{"compound": "barium vanadium oxide (Ba2V3O9)", "space_group": "P2_1, monoclinic", "system": "Ge_O (site 7 of 9), 1 out of 18", "method": "mBEEF", "total magnetization of the cell [Bohr magnetons]": 4, "highest spin magnetic moment among all atomic sites [Bohr magnetons]": 1.951}
{"compound": "weberite-type MgAg2GaF7", "system": "O_F (next to 1 Ga), 1 out of 28", "method": "r²SCAN-L", "total magnetization of the cell [Bohr magnetons]": 1, "highest spin magnetic moment among all atomic sites [Bohr magnetons]": 0.333}
{"compound": "tolovkite (IrSbS)", "space_group": "P2_13, cubic", "system": "Br_S, 1 out of 8", "method": "PBEsol", "remark": "doubtful: the moment doesn't fit the electron count, so bands are partly filled on this k-mesh", "total magnetization of the cell [Bohr magnetons]": 0.606, "highest spin magnetic moment among all atomic sites [Bohr magnetons]": 0.051}
{"compound": "NaMnO4", "space_group": "P21/c", "system": "Cr substituting for Mn, 1 in 4", "method": "r²SCAN", "total magnetization of the cell [Bohr magnetons]": 1, "highest spin magnetic moment among all atomic sites [Bohr magnetons]": 0.644}
{"compound": "TlIO3", "space_group": "R3m, rhombohedral", "system": "I_Tl×, supercell of 45 atoms", "method": "AM05", "total magnetization of the cell [Bohr magnetons]": 1.995, "highest spin magnetic moment among all atomic sites [Bohr magnetons]": 0.894}
{"compound": "francium zinc telluride (Fr2ZnTe2)", "space_group": "C2/c, monoclinic", "system": "H_i×, supercell of 30 atoms", "method": "HLE16", "total magnetization of the cell [Bohr magnetons]": 1}
{"compound": "strontium scandium rhodium oxide (Sr3ScRhO6)", "space_group": "R-3c, rhombohedral", "system": "La_Sr, 1 out of 12", "method": "HLE16", "total magnetization of the cell [Bohr magnetons]": 0.999, "highest spin magnetic moment among all atomic sites [Bohr magnetons]": 0.319}
{"compound": "Cu3TaS3Te", "space_group": "R3m, rhombohedral", "system": "Ta_i×, supercell of 32 atoms", "method": "r²SCAN+D3(BJ)-ATM", "total magnetization of the cell [Bohr magnetons]": 1, "highest spin magnetic moment among all atomic sites [Bohr magnetons]": 0.361}
{"compound": "double perovskite MgLa2GeO6", "system": "C_O, doped with 8.33% carbon", "method": "PBEsol", "total magnetization of the cell [Bohr magnetons]": 2, "highest spin magnetic moment among all atomic sites [Bohr magnetons]": 0.974}
{"compound": "Rb2NaScBr6", "space_group": "I4/m", "system": "Te substituting for Br (2-fold site), 1 in 30", "method": "r²SCAN", "total magnetization of the cell [Bohr magnetons]": 1, "highest spin magnetic moment among all atomic sites [Bohr magnetons]": 0.531}
{"compound": "Au2BrI", "space_group": "Cmme, orthorhombic", "system": "Co_Au (6-fold site), 1 out of 16", "method": "r²SCAN+D3(BJ)", "total magnetization of the cell [Bohr magnetons]": 2, "highest spin magnetic moment among all atomic sites [Bohr magnetons]": 1.967}
{"compound": "Ti3CrN4", "space_group": "Pmmm", "system": "neutral Cr vacancy, 32-atom cell", "method": "PBEsol", "remark": "doubtful", "total magnetization of the cell [Bohr magnetons]": 4.406}